According to DFT-PBEsol, triclinic PtPd₃Se₄S₄ (space group P1̄) (+1.5% biaxial strain in the (001) plane) has a mean biaxial stress (tension positive) of 1.835 GPa. At the DFT (LDA) level, orthorhombic ordered Hg₀.₄Zn₀.₆Se₀.₂Te₀.₈ (space group Imm2) (+3% biaxial strain in the (001) plane) shows a mean biaxial stress (tension positive) of 1.571 GPa. According to DFT-PBEsol, W3MoO12 (space group P4mm) (+0.75% biaxial strain in the (001) plane) has a mean biaxial stress (tension positive) of 3.413 GPa. According to DFT-PBEsol, monoclinic silver copper oxide Ag₃Cu₅O₄ (space group Cm) (+3% biaxial strain in the (001) plane, other dimensions held) has a mean biaxial stress (tension positive) of 5.448 GPa. According to DFT-PBE, cubic Cu₂Cr₆CN (space group Fm3̄m) (+3.6% biaxial strain in the (111) plane) (remark: doubtful) has a mean biaxial stress (tension positive) of 9.753 GPa. According to DFT-PBEsol, tetragonal niobium zirconium oxide NbZr₃O₈ (space group P4̄m2) (-3% biaxial strain in the (001) plane) has a mean biaxial stress (tension positive) of -18.93 GPa. At the DFT-PBE level, tetragonal HgCu₂SiSe₄ (space group I4̄) (-2.4% biaxial strain in the (001) plane, other dimensions held) (remark: doubtful) shows a mean biaxial stress (tension positive) of -3.433 GPa. At the DFT-r2SCAN level, hexagonal Co₆ZrGe₃Si₃ (space group P6̄m2) (+2.4% biaxial strain in the (0001) plane, other dimensions held) shows a mean biaxial stress (tension positive) of 9.068 GPa. According to DFT-PBEsol, tetragonal ordered Sn₀.₂Si₀.₃Ge₀.₅ (space group I4̄m2) (-2.4% biaxial strain in the (001) plane) has a mean biaxial stress (tension positive) of -3.129 GPa. At the DFT-PBE level, tetragonal barium lead tin oxide BaPbSn₂O₆ (space group P4/mmm) (+1.6% biaxial strain in the (001) plane) shows a mean biaxial stress (tension positive) of 4.159 GPa. At the DFT-PBE level, trigonal ordered CuIn₀.₅Ga₀.₅O₂ (space group P3̄m1) (+2% biaxial strain in the (10-10) plane, other dimensions held) shows a mean biaxial stress (tension positive) of 6.514 GPa. According to DFT-PBE, trigonal cobalt zinc silicide Co₃ZnSi₅ (space group P3m1) (+3.6% biaxial strain in the (0001) plane, other dimensions held) has a mean biaxial stress (tension positive) of 10.82 GPa. At the DFT-PBEsol level, rhombohedral ordered Ge₁.₅Si₁.₅N₄ (space group R3) (-1.2% biaxial strain in the (0001) plane) shows a mean biaxial stress (tension positive) of -6.247 GPa. At the DFT-PBEsol level, orthorhombic Hf₂NiCu intermetallic (space group Amm2) (+1.6% biaxial strain in the (010) plane) (remark: doubtful) shows a mean biaxial stress (tension positive) of 3.017 GPa. At the DFT-PBEsol level, cubic cuprous oxide (space group Pn3̄m) (+2.4% biaxial strain in the (001) plane, other dimensions held) (remark: doubtful) shows a mean biaxial stress (tension positive) of 5.788 GPa. At the DFT-PBEsol level, monoclinic Ge₂NPO (space group Cc) (+3.6% biaxial strain in the (001) plane, other dimensions held) shows a mean biaxial stress (tension positive) of 3.975 GPa. According to DFT-PBE, monoclinic CoAsP (space group P2₁) (-1.2% biaxial strain in the (001) plane) (remark: doubtful) has a mean biaxial stress (tension positive) of -4.325 GPa. According to DFT-r2SCAN, monoclinic ordered Ge₀.₅Si₂.₅N₄ (space group Pm) (-2% biaxial strain in the (001) plane) has a mean biaxial stress (tension positive) of -9.773 GPa. According to DFT-PBEsol, WS3 (space group Pm-3m) (-2.4% biaxial strain in the (111) plane) has a mean biaxial stress (tension positive) of -2.690 GPa. At the rSCAN level, rhombohedral perovskite rubidium germanium iodide (+1.5% biaxial strain in the (10-10) plane) shows a mean biaxial stress (tension positive) of 0.195 GPa. According to DFT-PBE, KNbO3 (space group P4mm) (-1.6% biaxial strain in the (001) plane) (remark: doubtful) has a mean biaxial stress (tension positive) of -2.379 GPa. According to DFT-PBE, DyPtBi (space group F-43m) (-1.5% biaxial strain in the (001) plane) has a mean biaxial stress (tension positive) of -2.035 GPa. At the DFT (LDA) level, orthorhombic ordered Ba₀.₅Sr₀.₅ZrO₃ (space group Amm2) (-1.5% biaxial strain in the (001) plane, other dimensions held) shows a mean biaxial stress (tension positive) of -6.560 GPa. At the DFT-PBE level, trigonal AuAg₂In intermetallic (space group P3m1) (+2.4% biaxial strain in the (11-20) plane, other dimensions held) shows a mean biaxial stress (tension positive) of 3.290 GPa. At the r2SCAN+SOC level, In5Sb3As2 (space group I-4m2) (-2.25% biaxial strain in the (001) plane) shows a mean biaxial stress (tension positive) of -1.610 GPa. At the DFT-r2SCAN level, cubic indium germanate (+2.4% biaxial strain in the (001) plane) shows a mean biaxial stress (tension positive) of 10.14 GPa. At the DFT-PBE level, 3R-copper indium oxide (+2% biaxial strain in the (0001) plane) (remark: doubtful) shows a mean biaxial stress (tension positive) of 3.299 GPa. According to DFT-PBE, tetragonal tungsten chromium oxide WCrO₆ (space group P4/mmm) (-2% biaxial strain in the (001) plane) has a mean biaxial stress (tension positive) of -12.80 GPa. According to DFT-r2SCAN, tetragonal rhenium molybdenum oxide ReMoO₆ (space group P4/nmm) (-3% biaxial strain in the (001) plane) has a mean biaxial stress (tension positive) of -11.36 GPa. According to DFT-PBEsol, RbCdSb (space group P4/nmm) (+2.4% biaxial strain in the (001) plane, other dimensions held) has a mean biaxial stress (tension positive) of 1.257 GPa. According to DFT-PBEsol, monoclinic CoAg₂Cu intermetallic (space group P2/m) (-1.6% biaxial strain in the (010) plane) (remark: doubtful) has a mean biaxial stress (tension positive) of -4.090 GPa. According to DFT-PBEsol, Li2TaNbO6 (space group R3) (-2.25% biaxial strain in the (11-20) plane, other dimensions held) has a mean biaxial stress (tension positive) of -7.876 GPa.